Simulation summary

Within PBEsol, orthorhombic Rb₂ZrSb₂ (#72) is found to have an electron effective mass of 1.95 mₑ.

Within HSE06, monoclinic Sr₂ZrSnO₆ (#14) is found to have a volume of 13.5 Å^3/atom.

A (010) slab of CuMoO₄-III (#2) (9.7 Å slab) was studied in optB88-vdW (remark: not the ground state), where its total magnetic moment per atom equals 0.07 μ_B/atom.

orthorhombic Cs₂TeOF₄ (#63) was studied in LDA, where its calculated largest energy gap near the Fermi level equals 4.953 eV and its calculated HOMO-LUMO gap equals 4.953 eV.